Q: What does PBEsol + non-self-consistent spin-orbit coupling on rescaled r2SCAN geometries give for an isolated [10-10] wire in vacuum, 0.46 nm in diameter, of IrAl3 (P63/mmc) (8-atom Al6Ir2 repeat unit) (remark: partly reconstructed from the ideal cut; run without spin, though it may be magnetic)?
A: The density of states at the Fermi level is 0.961 states/(eV atom).

Task: estimate the HSE06 ΔSCF on r2SCAN geometries result for a hafnium atom occupying a lanthanum lattice site adjacent to a nitrogen atom occupying an oxygen lattice site (Hf_La–N_O) in hexagonal La2O3 (charge 0, on the O site with 4 La at 2.37 to 2.45 Å, atom: O with 1 Hf at 2.02 Å and 3 La at 2.47 to 2.65 Å, 2.0 Å from the defect) (remark: such values missed their lab check).
Answer: O 1s binding energy shift with respect to the corresponding site in the pristine bulk 0.55 eV and O 1s core-level shift with respect to the site-averaged pristine bulk value 0.68 eV